Relaxed structures from a DFT study of the aqueous cleavage of the Ga-O bond of Ga(OH)F(H2O)-OGa(OH)2(H2O) (a cluster model of Ga2O3) by HF with H3O⁺; 3 further explicit waters, its parts already together

They can include metastable forms and fragments. Learned potentials proposed many of the starting structures.

An intermediate (2 F, 2 Ga, 17 H and 10 O atoms, charge +1, singlet), relaxed in B3LYP-D4 in a continuum of water:
31
pbc="F F F"
O 1.705 1.148 3.056
Ga 1.038 0.723 1.401
O 1.239 1.695 -0.192
O 2.821 -0.305 1.014
O 0.112 -0.884 0.925
Ga 0.148 -1.857 -0.795
O -0.392 -3.533 0.311
O -1.838 -1.393 -0.959
F -0.031 -2.905 -2.312
F 1.997 -2.192 -0.547
O 0.636 -0.207 -1.883
O -0.801 2.95 -1.47
O -2.365 1.122 -0.329
O -0.834 1.53 1.815
H 1.047 1.604 3.6
H 2.149 1.997 -0.333
H 3.233 -0.66 1.818
H 2.637 -1.087 0.42
H 0.059 -3.618 1.168
H -2.071 -0.435 -0.765
H -2.196 -1.6 -1.838
H -1.487 1.398 1.068
H 0.905 0.585 -1.312
H -0.75 -0.958 1.362
H -0.089 0.101 -2.451
H -0.612 2.893 -2.419
H 0.005 2.589 -1.02
H -3.299 1.381 -0.305
H -1.893 1.806 -0.885
H -0.243 -4.372 -0.158
H -0.828 2.481 2.012

An intermediate (2 F, 2 Ga, 17 H and 10 O atoms, charge +1, singlet), relaxed in B3LYP-D4 in a continuum of water:
31
pbc="F F F"
O -0.863 -1.741 0.834
Ga -0.123 -0.316 1.801
O -0.962 1.341 1.634
O 1.468 -0.494 2.698
O 0.835 0.187 -0.096
Ga -0.444 0.688 -1.986
O -1.215 2.069 -0.772
O -1.781 -0.614 -1.268
F -1.495 1.084 -3.447
F 0.997 1.793 -2.446
O 0.476 -0.906 -2.772
O -1.143 -0.881 3.54
O 0.619 -2.9 -1.115
O 2.178 2.398 -0.127
H -1.441 -2.321 1.353
H -1.735 1.438 2.21
H -1.158 1.824 0.235
H 2.216 -0.196 2.161
H -0.797 2.939 -0.877
H -2.645 -0.205 -1.097
H -1.512 -1.11 -0.415
H 3.144 2.327 -0.093
H 0.567 -1.711 -2.154
H 1.447 -0.535 -0.325
H 1.367 -0.702 -3.101
H -0.912 -0.372 4.336
H -2.114 -0.864 3.487
H 0.139 -2.561 -0.315
H 1.52 -3.1 -0.818
H 1.945 2.429 -1.082
H 1.423 1.009 0.015

The products' complex (2 F, 2 Ga, 17 H and 10 O atoms, charge +1, singlet), relaxed in B3LYP-D4 in a continuum of water:
31
pbc="F F F"
O -0.552 -0.993 1.97
Ga -0.243 0.677 2.715
O -1.487 1.844 2.006
O 0.041 0.877 4.501
O 1.43 1.04 1.748
Ga -0.619 0.57 -1.678
O -1.489 1.977 -0.552
O 0.335 -0.791 -2.828
F -2.088 0.529 -2.81
F 0.99 0.76 -0.706
O -1.345 -0.887 -0.494
O 1.295 -2.831 -1.55
O 1.692 -2.264 1.065
O 0.135 2.089 -2.888
H -1.135 -1.555 2.503
H -1.454 2.73 2.397
H -2.41 2.132 -0.817
H 0.653 0.211 4.848
H -1.481 1.915 0.473
H -0.223 -1.125 -3.55
H 0.697 -1.605 -2.334
H -0.173 2.051 -3.81
H -1.047 -0.917 0.478
H 1.298 0.959 0.747
H -1.193 -1.778 -0.85
H 0.705 -3.601 -1.575
H 1.424 -2.628 -0.583
H 0.897 -1.803 1.432
H 2.412 -1.621 1.151
H 1.106 2.129 -2.931
H 1.827 1.91 1.922

The reactants' complex (2 F, 2 Ga, 17 H and 10 O atoms, charge +1, singlet), relaxed in B3LYP-D4 in a continuum of water:
31
pbc="F F F"
O -1.926 1.878 -2.573
Ga -0.956 0.79 -1.488
O 0.583 -0.032 -2.122
O -2.216 -0.448 -0.755
O -0.268 1.592 0.081
Ga 1.024 0.867 1.382
O -0.465 1.119 2.753
O 2.281 0.61 -0.19
F 2.321 0.479 2.634
F -2.071 -0.57 1.733
O 0.417 -1.041 1.254
O -1.868 -2.903 -1.558
O 0.761 -2.431 -0.99
O 1.603 2.839 1.627
H -1.362 2.482 -3.08
H 0.749 0.124 -3.064
H -2.136 -1.407 -1.076
H -2.206 -0.478 0.273
H -0.221 0.871 3.66
H 1.787 0.354 -1.027
H 2.962 -0.069 -0.046
H 1.581 3.388 0.824
H -0.566 -1.08 1.417
H -0.855 2.259 0.471
H 0.61 -1.575 0.431
H -0.904 -2.959 -1.353
H -2.297 -3.551 -0.979
H 1.571 -2.938 -1.152
H 0.801 -1.626 -1.57
H -1.227 0.515 2.476
H 2.493 2.94 2.005
